Calculated properties

compound; space group; case; method; remark; result; measured
a-InGaZnO (In:Ga:Zn = 3:2:1); -; "In atom (with a share of the trapped electrons; neighbours O at 2.16, 2.20, 2.24, 2.32 and 2.55 Å; nearest metal In at 2.94 Å; 1.67 Å from the defect) at an O vacancy with one H 2.4 Å away (charge -1; as H on metal; the missing O was bonded to 1 In, 1 Ga and 2 Zn; the metals nearest to the vacant site are In at 1.7 Å, In at 1.9 Å, Ga at 2.5 Å, In at 2.5 Å and In at 3.4 Å)"; r²SCAN; "a learned potential made the glass; it may ionize in a larger cell; metals trap two of the electrons, and in HSE06 such forms are almost never as stable as charge +1"; change in atomic-sphere s occupancy Δns (same atom, with the defect minus without) 0.10; -
solid Fe(C5H3BrI)(C5H5) (C5H3BrI has SMILES Brc1c[cH-]cc1I); -; molecular crystal, space group P212121, 4 formula units per primitive cell; PBE0-D4//rev-vdW-DF2; "the same calculation in rev-vdW-DF2 missed its lab check on differences between like compounds; melting and decomposition are ignored; this method overstates metal-organics' vapor pressures, on average over tenfold"; "log10 VP (Pa, 25 °C) 0.0; log10 VP (Pa, 50 °C) 1.2; log10 VP (Pa, 100 °C) 3.1; log10 VP (Pa, 150 °C) 4.6; T_sub at a vapor pressure of 1 Torr 345 K"; -
bare θ-TaN(0001), ending in Ta; -; ordered monolayer of the thiol C12H26S (R-SH → RS* + ½ H2, R = dodecyl), 5.38 molecules per nm², 2 per cell; r2SCAN+rVV10 on rev-vdW-DF2 geometries; not checked against measurements; work function Φ of the uncoated substrate 5.24 eV; -
reaction intermediate of NiCl2 + N2H4 → Ni(NH2)2Cl2 (oxidative addition, gas phase); -; triplet, with both the old and the new bonds; ωB97M-V//ωB97X-D3(BJ); not checked against measurements; enthalpy minus the summed enthalpies of the isolated reactants, all at 298 K -118.1 kJ mol⁻¹; -
a-InGaZnO (In:Ga:Zn = 2:1:2); -; "O atom (neighbours Zn at 2.05 Å (which has 4 O), In at 2.08 Å (4 O), In at 2.10 Å (6 O), In at 2.17 Å (5 O); 2.25 Å from the defect) at an O vacancy (charge +2; the missing O was bonded to 1 In and 3 Zn; nearest metals Zn at 1.9 Å, Zn at 2.4 Å, Zn at 2.4 Å, In at 2.6 Å and Zn at 3.1 Å)"; LAK on r2SCAN geometries; "such values missed their lab check; a learned potential made the glass"; "¹⁷O C_Q 2.17 MHz; EFG tensor asymmetry 0.66"; -
otherwise H-covered Ge(001)-2×1; -; "reaction SnH2* → Sn* + H2(g) (elimination from an adsorbed fragment; the group's H leaves with one of its own H atoms) bridging neighbouring atoms of two dimers in one row (Ge and Ge), 2.56 nm² cell"; transition-state theory on HSE06-D3(BJ)//r2SCAN+rVV10 with a CCSD(T) cluster correction; not checked against measurements; "log10[k(300 °C)/s⁻¹] -0.9; log10[k(400 °C)/s⁻¹] 1.2; log10[k(500 °C)/s⁻¹] 2.8"; -
ferroelectric orthorhombic HfO2; -; Zr_{Hf}-V_{O}, charge +1, spin 1/2, on the O site with 3 Hf at a mean 2.10 Å, about C1 symmetry, nucleus: O with 3 Hf at 2.05 to 2.14 Å, 3.2 Å from the atom with the most spin; HSE; the electron may be partly the host's own; "¹⁷O isotropic hyperfine coupling constant -12.3 MHz; anisotropic part b of the ¹⁷O hyperfine interaction (A∥ = a_iso + 2b) -3.82 MHz; ¹⁷O quadrupole coupling constant 1.34 MHz; asymmetry parameter of the electric-field-gradient (EFG) tensor 0.78; N↑ − N↓ in the atom's Voronoi cell 0.047 electrons; net s-electron spin within the atom's projector augmented-wave sphere 0.001 electrons"; -
monoclinic ZrO2; P21/c; Ca_{Zr}-Ta_{Zr}, charge -2, spin 1/2, about C1 symmetry, nucleus: Ta with 7 O at 1.97 to 2.25 Å, part of the defect and with the most spin; PBEsol on HSE06 geometries; -; N↑ − N↓ in the atom's Voronoi cell 0.456 electrons; -
Al3Sc; Pm-3m; L12 structure, under a constant hydrostatic tension of 2 GPa; RPBE; -; lattice parameter a 4.171 Å; Al3Sc (cubic, Pm-3m) at ambient pressure: a = 4.104 Å
(0001) surface of β-Si3N4 covered by 6.0 NH2 and 6.0 NH per nm²; -; reaction N-H* + VCl4 → N-VCl3* + HCl (first ligand exchange), 1.50 nm² cell; transition-state theory on rev-vdW-DF2//r2SCAN+rVV10; "r2SCAN+rVV10 missed its lab check on barriers; a lower path may exist"; "log10 k (s⁻¹) for barrier crossing from the adsorbed state, 300 °C 6.2; log10 k (s⁻¹) for barrier crossing from the adsorbed state, 400 °C 7.2"; -
bare Cu(111); -; Cl atom (bonded to C, and to Cu of the surface) of intact adsorbed CH3Cl, coverage 1.14 per nm²; r2SCAN+rVV10; -; "Cl–C bond length 1.80 Å; distance from adsorbate Cl to the bonded surface Cu atom 2.52 Å; Δz above the uppermost heavy atom of the adsorbate-free surface 2.6 Å"; -
hydroxylated α-Al2O3(0001) (15.3 bridging OH nm⁻²); -; "reaction O-H* + O-Al(iBu)2* → (O)2Al(iBu)* + isobutane (later ligand exchange; following O-H* + Al(iBu)3 → O-Al(iBu)2* + isobutane; the grafted Al is bonded to one O and one OH of the surface), 1.37 nm² cell"; RPBE//r2SCAN+rVV10; r2SCAN+rVV10 missed its lab check on barriers; "energy barrier 0.74 eV; reverse barrier from the adsorbed products 1.34 eV"; -